DFT results

We ran DFT-LDA on ordered Ge0.75Si0.25O2 (space group C2/m) and found that its average electron effective mass is 0.30 m_0.
We ran DFT (PBE) on Sc2GaAlO6 (space group P-6m2) (under 4 GPa) and found that its average electron effective mass is 0.59 m_0.
We ran DFT-LDA on Sn4SSeTe2 (space group Pm) (remark: doubtful) and found that its average electron effective mass is 0.11 m_0.
We ran r2SCAN meta-GGA on cubic lead hafnate (space group Pm-3m) and found that its average electron effective mass is 0.29 m_0.
We ran DFT (PBEsol) on In5Cl9 (space group R-3c) (under 1.5 GPa) and found that its average electron effective mass is 0.61 m_0.
When B2S2Te (space group I41md) (under 3 GPa) is calculated with DFT (PBE), the average electron effective mass is 1.07 m_0.
When Na2Zn2CSe (space group P4mm) (under uniaxial strain of +2.4% in the [001] direction) is calculated with vdW-DF-cx, the average electron effective mass is 0.12 m_0.
We ran DFT (PBEsol) on CuScW2O8 (space group P2) (remark: doubtful) and found that its average electron effective mass is 2.35 m_0.
When calcite calcium carbonate (space group R-3c) is calculated with PW91, the average electron effective mass is 1.89 m_0.
We ran r2SCAN+D3(BJ) on ordered GaSe0.75S0.25 (space group P3m1) ((0001) biaxial strain, ε_∥ = -4.5%, ε_⊥ = 0) and found that its average electron effective mass is 0.47 m_0.
When Cd4Sb6ICl (space group C2) is calculated with r2SCAN meta-GGA, the average electron effective mass is 0.27 m_0.
We ran MS2 on CuGaSSe (space group Pmm2) (remark: doubtful: the gap is so narrow that the bands may be inverted) and found that its average electron effective mass is 0.07 m_0.
When SnSi11 (space group Cm) (under uniaxial strain of -2.25% in the [001] direction) is calculated with GFN1-xTB (tight binding), the average electron effective mass is 0.41 m_0.
We ran GLLB-SC on ordered Hf0.5Ti0.5O2 (space group P-421m) (remark: doubtful) and found that its average electron effective mass is 5.29 m_0.
When monoclinic sodium carbonate ((010) plane strained biaxially by +3%) is calculated with PBE+D3(BJ), the average electron effective mass is 0.62 m_0.
When Cd3Zn2S3Se2 (space group R3m) (-4.5% uniaxial strain along [1-100], other dimensions held) is calculated with DFT-LDA, the average electron effective mass is 0.11 m_0.
When Sc2TaNbO8 (space group P2) (under uniaxial strain of -2.4% in the [100] direction) is calculated with DFT-LDA, the average electron effective mass is 2.09 m_0.
We ran GFN1-xTB (tight binding) on B3N2P (space group Imm2) and found that its average electron effective mass is 0.65 m_0.
We ran r2SCAN meta-GGA on an isolated sheet of ZrPtSSe3 and found that its average electron effective mass is 0.52 m_0.
We ran mBJ on MgZn4O5 (space group P63mc) and found that its average electron effective mass is 0.37 m_0.
We ran DFT-LDA on Ag5PS4Cl2 (space group Amm2) (+1.6% biaxial strain in the (010) plane, other dimensions held) and found that its average electron effective mass is 0.22 m_0.
When orthorhombic tridymite (SiO2) (space group C2221) (+1% uniaxial strain along [010]) is calculated with DFT-LDA, the average electron effective mass is 0.69 m_0. In experiments on SiO2 (amorphous), the electron mass is 0.5 m_e (film, tunnelling effective mass, thermally grown thin oxide, Fowler-Nordheim tunnelling).
When InGaO3 (space group Cm) (+2% axial strain along [010] at fixed cross-section) is calculated with DFT (PBE), the average electron effective mass is 0.17 m_0.
When Cd4SeTe3 (space group P3m1) (+2% biaxial strain in the (0001) plane) is calculated with DFT (PBE), the average electron effective mass is 0.04 m_0.
We ran GLLB-SC on AlBN2 (space group Pmm2) (at 1.5 GPa) and found that its average electron effective mass is 0.48 m_0.
When rutile TiO2 (space group P42/mnm) (at 12 GPa) is calculated with PW91 (remark: doubtful), the average electron effective mass is 0.83 m_0. In experiments on TiO2 (anatase, I41/amd) at ambient pressure, the electron mass is 1 m_e (approximate).
When Al4P3As (space group Amm2) is calculated with DFT (PBE), the average electron effective mass is 0.31 m_0.
When InAl2GaPAs3 (space group Pm) is calculated with DFT (PBE), the average electron effective mass is 0.07 m_0.
We ran rev-vdW-DF2 on beta-CdH2O2 (under uniaxial strain of +1.5% in the [11-20] direction) and found that its average electron effective mass is 0.31 m_0.
When K6Si2O7 (space group P21/c) ((100) biaxial strain, ε_∥ = +4.5%, ε_⊥ = 0) is calculated with r2SCAN meta-GGA, the average electron effective mass is 0.49 m_0.
When ordered Hf0.25Ti0.75O2 (space group C222) ((001) plane strained biaxially by -1%) is calculated with DFT (PBEsol), the average electron effective mass is 0.64 m_0.
We ran DFT (PBEsol) on BaSrZr2O6 (space group P4/mmm) and found that its average electron effective mass is 0.49 m_0.